Task: estimate the rVV10 result for NbSn3Se8 (Cmmm) (at 1 GPa) (remark: doubtful: the cells may differ in a second way, such as a distortion that only some of them made, so their differences needn't come from the stated change).
Answer: near-Fermi-level density of states (DOS, window half-width ≈ 0.4 eV) 0.522 states/eV per atom

Task: estimate the PBE+U result for trigonal Cu3Fe2VO6 (P-3m1).
Answer: average volume per atom 11.9 Å³ per atom